Calculated properties

Calculations on orthorhombic Co₂Pd₂BiSbAs₂ (Pmm2, No. 25) (1 + 1 superlattice) with r2SCAN yield a volume of 17 Å³/atom.
Calculations on Zr2TaTiSi4 (Pm) (2 + 2 superlattice) with PBE yield a volume of 16 Å³/atom.
Calculations on InGaAs2 (Pmc21) with PBEsol yield a volume of 25 Å³/atom.
Calculations on La2SbF2Br (P4mm) with SevenNet-0 (machine-learned potential) (remark: doubtful: it relaxed to a cell whose proportions differ from the given one's by over 8%) yield a volume of 23 Å³/atom.